DFT results

crystal	symmetry	system	method	remark	result
cobalt disilicide	Fm-3m	decohesion at a (111) layer of chromium atoms substituting for cobalt, fluorite prototype, 2.05 Cr/nm² or 1 per 4 primitive cells in the plane, uncharged cell, cleavage between planes with d = 1.53 Å, Si outermost on both fracture surfaces	DFT (r2SCAN)	-	unrelaxed cleavage energy at full separation 3.342 J m⁻²
silicon	Fd-3m	decohesion at a (111) layer of phosphorus atoms substituting for silicon, 1 P per primitive in-plane unit cell (planar density 7.8 × 10¹⁴ cm⁻²), electrically neutral cell, fracture plane between layers originally 2.36 Å apart	DFT (r2SCAN)	-	unrelaxed E<sub>sep</sub> (opening δ = 2.2 Å) 1.396 J m⁻²; unrelaxed cleavage energy at full separation 1.447 J m⁻²
TaN	P-6m2	cleavage through a sheet of C on N sites in the (10-10) plane, WC-type structure, 2.95 C per nm² or 1 per 4 primitive cells of the plane, neutral cell, cut between atomic planes 1.70 Å apart, with N outermost on one side and Ta on the other	DFT (r2SCAN)	r2SCAN probably overstates the clean faces' magnetism; the guest affects this cut only indirectly	unrelaxed E<sub>sep</sub> (opening δ = 2.2 Å) 6.348 J m⁻²; unrelaxed cleavage energy at full separation 6.613 J m⁻²
molybdenum disilicide	I4/mmm	decohesion at a (001) layer of nitrogen atoms substituting for silicon, C11b structure with 2.44 N atoms per nm² (equivalently 1 per 4 2D primitive cells), neutral cell, separation between planes 1.33 Å apart, both cleavage faces terminated by Si	DFT (r2SCAN)	-	unrelaxed E<sub>sep</sub> (opening δ = 2.2 Å) 3.761 J m⁻²; unrelaxed cleavage energy at full separation 4.048 J m⁻²
copper	Fm-3m	decohesion at a (100) layer of aluminum atoms substituting for copper, 1 Al per 4 primitive in-plane unit cells (planar density 3.92 × 10¹⁴ cm⁻²), electrically neutral cell, fracture plane between layers initially 1.79 Å apart	DFT (r2SCAN)	-	unrelaxed E<sub>sep</sub> (opening δ = 2.2 Å) 3.133 J m⁻²; unrelaxed cleavage energy at full separation 3.467 J m⁻²
Al<sub>3</sub>Ir	P6<sub>3</sub>/mmc	brittle cleavage parallel to the (11-20) crystallographic plane, Na<sub>3</sub>As-type crystal, split between atomic layers separated by 2.13 Å, exposing iridium and aluminum on each side	DFT (r2SCAN)	-	unrelaxed E<sub>sep</sub> (opening δ = 0.15 Å) 0.116 J m⁻²; unrelaxed E<sub>sep</sub> (opening δ = 0.3 Å) 0.394 J m⁻²; unrelaxed E<sub>sep</sub> (opening δ = 0.45 Å) 0.749 J m⁻²; unrelaxed E<sub>sep</sub> (opening δ = 0.54 Å) 0.975 J m⁻²; unrelaxed E<sub>sep</sub> (opening δ = 0.6 Å) 1.126 J m⁻²; unrelaxed E<sub>sep</sub> (opening δ = 0.8 Å) 1.609 J m⁻²